First-principles data

compound  system  theory  remark  reverse activation barrier from the separately adsorbed products [eV]
the reaction Ta((CH3)3CN)(N(CH3)2)* → Ta(N(CH3)2)* + (CH3)3CN* on Al-terminated Al3Ta(110) precovered with 17.2 Al per nm²  1.4 nm² cell  rev-vdW-DF2  this method missed its lab check on clean surfaces' barriers; the surface itself rearranges; an adsorbed state may be short-lived; the barrier may be too high, as the path starts above the reactants' lowest state; the saddle has no imaginary mode on a rigid slab; a lower path, on which other bonds change too, may exist  1.03
reaction Si$_3$H$_8$* → SiH$_3$SiH$_2$SiH$_2$* + H* on Si-terminated PtSi(011) (axes b < a < c) precovered with 15.8 Si per nm²  1.58 nm² cell  RPBE//rev-vdW-DF2  the surface itself rearranges; the layer rearranges into a lower form than its reference; an adsorbed state may be short-lived; the search may have missed a lower arrangement of the layer  1.93